Simulation summary

When dichlorobis(cyclopentadienyl)hafnium adsorbed on a full inhibitor layer of bis(dimethylamino)dimethylsilane (bound by SiMe2(NMe2)2 + H* → SiC4H12N* + C2H7N; 1.7 per nm²) on amorphous HfO2 with 6.7 OH/nm² (1.19 nm² supercell) is calculated with HSE06-D3(BJ)//r2SCAN+rVV10 (remark: not checked against measurements; one patch of a glass that a learned potential made), the molecular adsorption energy (negative if bound) is -0.84 eV.
We ran transition-state theory on HSE06-D3(BJ)//r2SCAN+rVV10 on the reaction MoO2Cl* + H2 → MoHOCl(OH)* on amorphous MoO3 with 4.1 OH per nm² (a model of molybdenum's native oxide), carrying the product of O-H* + MoO2Cl2 → O-MoO2Cl* + HCl (surface cell area 1.46 nm², p = 10 Pa) (remark: not checked against measurements; one patch of a glass that a learned potential made; the precursor's own reaction is doubtful; the product can fall back, so it assumes a further step that takes 1 s) and found that its common logarithm of the net per-site reaction rate in s⁻¹ at 150 °C, competition from other reactions ignored is -15.5, its common logarithm of the net per-site reaction rate in s⁻¹ at 250 °C, competition from other reactions ignored is -12.7, its common logarithm of the net per-site reaction rate in s⁻¹ at 350 °C, competition from other reactions ignored is -12.2 and its common logarithm of the net per-site reaction rate in s⁻¹ at 450 °C, competition from other reactions ignored is -12.0.
When a surface Ru atom (bonded to H, 6 Al and 4 Ru, and to C and Pt of the adsorbate; 0.2 Å above the adsorbate-free surface's top heavy atom) beside reacted Pt(MeCp)Me3 (split into C8H12Pt (on Al and Ru), CH3 (on Al and Ru) and H (on Ru)) on bare RuAl(110) (coverage 1.00 per nm²) is calculated with RPBE ΔSCF on r2SCAN+rVV10 geometries (remark: its lab check passed, but had no case like this; other products may be lower), the ΔBE(Ru 3d5/2) vs. the substrate peak is 0.57 eV.
We ran r2SCAN+rVV10 on the reaction Al* + 3 F* + 2 pyridine(g) → Al vacancy + AlF3(py)2(g) (py = pyridine) at a top Al atom (originally bonded to 5 F) on five-coordinate site of α-AlF3(01-12) (1.92 nm² surface cell) (remark: not checked against measurements) and found that its overall reaction energy, normalized per atom removed is 2.79 eV.
When Y on the Sn site in rutile tin dioxide in #136 (in the q = -1 charge state) is calculated with DFT-HSE06, the on-site force constant of Y along the softest direction is 11.9 eV/Å², the on-site IFC of Y (intermediate axis) is 19.4 eV/Å² and the on-site force constant of Y along the stiffest direction is 23.9 eV/Å².
We ran DFT-r2SCAN on an O atom (bonded to 2 In and 1 Zn; 3.39 Å from the defect) at an O vacancy holding one H (charge +1; as H on metal; the missing O was bonded to 1 Ga and 3 Zn; nearest metals Ga at 1.9 Å, Zn at 2.1 Å, Zn at 2.7 Å, Zn at 3.3 Å and Zn at 3.4 Å) in low-density amorphous InGaZnO4 (5.53 g/cm³) (remark: not checked against measurements; a learned potential made the glass; without the cell's charged background, about 0.2 eV higher per unit of positive charge; with the core hole its sign may differ) and found that its O 1s BE shift (initial state only) vs. mean O BE of the defect-free film is -0.18 eV and its O 1s binding energy shift without final-state effects, relative to the same atom in the absence of the defect is 0.10 eV.
We ran r2SCAN+rVV10//rev-vdW-DF2 on CuCl adsorbed on the CH3-precovered Al-terminated θ-CuAl2(001) surface (6.8 CH3/nm²) (surface cell area 1.46 nm²) (remark: the same calculation in rev-vdW-DF2 missed its lab check on clean surfaces; the surface itself rearranges; the layer rearranges into a higher form than its reference, and a lower one may exist; an adsorbed state may be short-lived) and found that its ΔE_ads (negative for stable adsorption) is -3.22 eV and its adsorption energy relative to that on the clean surface (positive = destabilized) is 0.43 eV.
When the electron-induced loss of a singly charged oxygen cation from gas-phase RhOBr leaving neutral RhBr and 2 free electrons is calculated with ωB97M-V//ωB97X-D3(BJ) (remark: not checked against measurements), the thermochemical reaction threshold ΔE(0 K) is 17.27 eV.
We ran PBE0-D3(BJ)//ωB97X-D3(BJ) on the electron-induced loss of a singly charged oxygen cation from gas-phase PO2Cl leaving neutral POCl and 2 free electrons (remark: not checked against measurements) and found that its thermochemical reaction threshold ΔE(0 K) is 18.66 eV.
We ran RPBE//r2SCAN+rVV10 on the reaction Cu* + 2 Cl* + pyridine(g) → Cu vacancy + CuCl2(py)(g) (py = pyridine) at a top Cu atom (originally bonded to 4 Cl) on (001) CuCl2 surface (1.67 nm² surface cell) (remark: not checked against measurements; a lower magnetic state may exist; its electronic state is in doubt) and found that its overall reaction energy, normalized per atom removed is 0.37 eV.
We ran DD-r2SCAN on the vacancy–vacancy complex (Vac_O–Vac_O) in monoclinic zirconia in #14 (lowest formation energy configuration for each q) (remark: the supercell may bias an open shell's anisotropy; not checked against measurements) and found that its strain derivative of the defect formation energy, dE_f/dε, for biaxial tension in the (001) plane, q = -1, EF at the VBM is -56 meV/% and its formation energy strain slope, uniaxial tension ∥ [100], q = -1, EF − E_VBM = 0 is -64 meV/%.
We ran CCSD(T)//PBE0-D3(BJ) on the gas-phase reaction MoOBr3 → MoOBr2 + Br and found that its bond-breaking enthalpy at 298 K is 261.5 kJ mol⁻¹.